Computed values

r²SCAN+rVV10 gives one Ne atom in non-crystalline HfO2 (at the TS, bottleneck of one cell, ring = 5 Hf + 5 O, d(bottleneck center–nearest atom) = 0.82 Å in the unperturbed host, guest–host d_min = 2.18 Å for Ne···O) (remark: a learned potential made the glass; bonds of the glass change) a neon partial charge from Bader analysis of -0.04 e, a maximum atomic displacement of the glass of 1.75 angstrom and a glass strain energy of 1.29 eV. r²SCAN+rVV10 gives one Ne atom in a-SiO2 (normal density, bond-switching model) (at the TS, bottleneck of one cell, ring = 7 Si + 7 O, d(bottleneck center–nearest atom) = 2.39 Å in the unperturbed host, guest–host d_min = 2.49 Å for Ne···O) (remark: the glass is a bond-switching model; the top is approximate, as no saddle converged) a neon partial charge from Bader analysis of -0.03 e, a maximum atomic displacement of the glass of 0.11 angstrom and a glass strain energy of 0.04 eV.